Calculated properties

Within HSE06, a Ga atom (bonded to 1 O at 1.87 Å and 3 N at 1.92 to 2.07 Å; 2.8 Å from the defect's centre; 1.6 Å into the GaN from the interface) at an N vacancy with added 2 H (charge 0; spin moment 1 μB; 0.3 Å into the amorphous SiO2 from the interface) in a stack of SiO2/GaN(1-100) interface (remark: one small model of the interface; atoms move off their sites; a lower structure may be missing) is found to have an intrinsic-atomic-orbital (IAO) charge of Ga (ground state) of 0.94 e.